IrAl3 (R-3m), -0.8% uniaxial strain along [1-100]; LAK (remark: doubtful); mean carrier speed at the Fermi energy 6.890 10⁵ m/s
rhombohedral lanthanum aluminum oxide (R-3c, rhombohedral), +3% (11-20) biaxial strain, out-of-plane dimension fixed; DFT-PBEsol; average nearest-neighbor distance ⟨dNN⟩ 2.045 angstrom; minimum distance from Al to its nearest neighbors 1.929 angstrom; distance from aluminum to the furthest atom in its first coordination sphere 1.951 angstrom
C3 Ge1 Ta4 (P-43m, cubic); DFT (LDA); cell length a 4.995 angstrom; D_calc 11.09 g/cc; average nearest-neighbor distance ⟨dNN⟩ 2.128 angstrom; minimum distance from Ge to its nearest neighbors 2.506 angstrom; distance from germanium to the furthest atom in its first coordination sphere 2.506 angstrom
B2 N1 P1 (P-6m2, hexagonal), external pressure of 1 GPa; GFN1-xTB (tight binding); volume 12.5 Å3/atom